DFT results

At the r2SCAN+rVV10//rev-vdW-DF2 level, an adlayer of EtCp on Si-terminated CoSi2(111) (in-plane cell area 1.49 nm²) (remark: not checked against measurements) shows an average formation energy per adsorbate with respect to CH4 and H2 gases, 0.7 adsorbates/nm² of 6.90 eV, an average formation energy per adsorbate with respect to CH4 and H2 gases, 1.3 adsorbates/nm² of 6.97 eV, an average formation energy per adsorbate with respect to CH4 and H2 gases, 2.0 adsorbates/nm² of 6.99 eV, an average formation energy per adsorbate with respect to CH4 and H2 gases, 2.7 adsorbates/nm² of 7.09 eV, an average formation energy per adsorbate with respect to CH4 and H2 gases, 4.0 adsorbates/nm² of 7.52 eV and an average formation energy per adsorbate with respect to CH4 and H2 gases, 4.7 adsorbates/nm² of 7.79 eV.
At the rev-vdW-DF2 level, Si-terminated hexagonal MoSi2(10-11) covered with atomic chlorine (in-plane cell area 1.07 nm²) (remark: not checked against measurements; the surface itself rearranges; may be far too high, as forms that rebuild the surface were set aside) shows an E_form per adsorbate (mean, 11.2 nm⁻², Cl2(g) reference) of -1.64 eV, an E_form per adsorbate (mean, 12.2 nm⁻², Cl2(g) reference) of -1.57 eV and an E_form per adsorbate (mean, 14.1 nm⁻², Cl2(g) reference) of -1.35 eV.
At the rev-vdW-DF2 level, an adlayer of atomic Br on Al-terminated Al3Ta(110) (1.4 nm² cell) (remark: not checked against measurements; lies above a mixture of thinner and denser layers in rev-vdW-DF2) shows an E_form per adsorbate (mean, 5.7 nm⁻², Br2(g) reference) of -1.90 eV.
According to optB88-vdW//rev-vdW-DF2, a layer of N adatoms on the Si-terminated TiSi(210) surface (b < c < a setting) (in-plane cell area 0.97 nm²) (remark: not checked against measurements) has an E_form per adsorbate (mean, 1.0 nm⁻², N2(g) reference) of -1.24 eV, an E_form per adsorbate (mean, 4.1 nm⁻², N2(g) reference) of -1.24 eV, an E_form per adsorbate (mean, 6.2 nm⁻², N2(g) reference) of -1.14 eV and an E_form per adsorbate (mean, 8.2 nm⁻², N2(g) reference) of -1.08 eV.
According to RPBE//rev-vdW-DF2, adsorbed SiH on the (111) surface of iridium (in-plane cell area 1.03 nm²) has an average formation energy per adsorbate with respect to SiH4 and H2 gases, 12.6 adsorbates/nm² of -0.88 eV and an average formation energy per adsorbate with respect to SiH4 and H2 gases, 15.5 adsorbates/nm² of -0.37 eV.
According to optB88-vdW//rev-vdW-DF2, an adlayer of acac on Si-terminated IrSi(011) (axes b < a < c) (1.57 nm² cell, acac: acetylacetonate) (remark: not checked against measurements) has a mean formation energy per adsorbate at 0.6 per nm², referenced to CH4(g), H2O(g) and H2(g) of 3.43 eV, a mean formation energy per adsorbate at 1.3 per nm², referenced to CH4(g), H2O(g) and H2(g) of 3.39 eV, a mean formation energy per adsorbate at 1.9 per nm², referenced to CH4(g), H2O(g) and H2(g) of 3.29 eV, a mean formation energy per adsorbate at 2.5 per nm², referenced to CH4(g), H2O(g) and H2(g) of 3.29 eV, a mean formation energy per adsorbate at 3.2 per nm², referenced to CH4(g), H2O(g) and H2(g) of 3.78 eV and a mean formation energy per adsorbate at 5.1 per nm², referenced to CH4(g), H2O(g) and H2(g) of 4.41 eV.
According to optB88-vdW//rev-vdW-DF2, an overlayer of CN on Si-terminated HfSi(210) (b < c < a setting) (in-plane cell area 1.07 nm²) (remark: not checked against measurements; the surface itself rearranges) has a mean formation energy per adsorbate at 6.5 per nm², referenced to CH4(g), NH3(g) and H2(g) of 2.15 eV.
According to r2SCAN+rVV10//rev-vdW-DF2, OH adlayer on Si-terminated Mo5Si3(110) (in-plane cell area 1.01 nm²) (remark: not checked against measurements) has an average formation energy per adsorbate with respect to H2O and H2 gases, 1.0 adsorbates/nm² of -1.08 eV, an average formation energy per adsorbate with respect to H2O and H2 gases, 4.0 adsorbates/nm² of -1.02 eV, an average formation energy per adsorbate with respect to H2O and H2 gases, 6.0 adsorbates/nm² of -1.00 eV, an average formation energy per adsorbate with respect to H2O and H2 gases, 8.0 adsorbates/nm² of -1.00 eV, an average formation energy per adsorbate with respect to H2O and H2 gases, 9.9 adsorbates/nm² of -1.00 eV and an average formation energy per adsorbate with respect to H2O and H2 gases, 11.9 adsorbates/nm² of -0.97 eV.